Task: estimate the HSE06 result for Ga on Hf's site near the interface of amorphous HfO2 on amorphous InGa3Zn2O8 (1.9 Å into the amorphous HfO2 from interface 1, at a site bonded to 6 O) (remark: one site in one model; shallow levels aren't counted).
Answer: stable defect charge at E_F − E_V = 0, with E_V that of a-InGa₃Zn₂O₈ 1 e and defect charge state with the Fermi level at the conduction band edge of amorphous InGa₃Zn₂O₈ -1 e

Q: What does TASK give for near-interface N_O in an a-Al₂O₃/a-InGa₃Zn₂O₈ stack (6.3 Å into the amorphous InGa3Zn2O8 from interface 1) (remark: one site in one model; shallow levels aren't counted; includes a wider rearrangement of the stack; a more oxidized form may be more stable)?
A: The stable defect charge at E_F − E_V = 0, with E_V that of a-InGa₃Zn₂O₈ is 5 e and the defect charge state with the Fermi level at the conduction band edge of amorphous InGa₃Zn₂O₈ is -1 e.